HSE06 predicts that Pb3ZnS3Se in R3m has a theoretical band gap Eg of 0.6 eV.
PET-OMAD-S (machine-learned potential) predicts that triclinic Cs₂H₂SSe in P-1 (P-1-type order, 100% pairs of dissimilar atoms) has a transverse elastic wave velocity in the polycrystal of 1.183 km s⁻¹ and a Debye temperature (elastic) of 125.6 K.
optB86b-vdW gives orthorhombic C₅H₅Br₂N in Pca2₁ (under 6 GPa pressure) a theoretical band gap Eg of 1.8 eV.
HSE06 predicts that monoclinic H₂LaO₄Yb in Pm (under biaxial strain of -2.4% in the (100) plane, other dimensions fixed) has a strong-absorption onset (α = 10 μm⁻¹) of 6.650 eV, a R at 589 nm of 8.771 %, an index of refraction at 589 nm of 1.842, an optical constant k at λ = 589 nm of 0.000, an index of refraction at 193 nm of 2.251 and an optical constant k at λ = 193 nm of 0.074.